First-principles data

1. Ba2 O5 Rb1 Ta1(010) surface (Immm), 12.9 Å thick layer: DFT-LDA EA 2.44 eV
2. IrCu (C2/m), (100) surface, 4.3 Å film: HSE06 hybrid DFT (remark: doubtful: the average over energy may be far from the value at the Fermi level itself, and can even change the other way) density of electronic states g(E) within roughly 0.2 eV on either side of the Fermi level 0.766 states/eV per atom
3. Co2 Ni1 Pt3(0001) surface (P-3m1), 6.4 Å thick layer: r2SCAN meta-GGA (remark: doubtful) density of electronic states g(E) within roughly 0.2 eV on either side of the Fermi level 0.872 states/eV per atom, DOS spin polarization near EF -66.56 %
4. Au1 In6 Pd5 (P2/m): r2SCAN meta-GGA density of electronic states g(E) within roughly 0.4 eV on either side of the Fermi level 0.311 states/eV per atom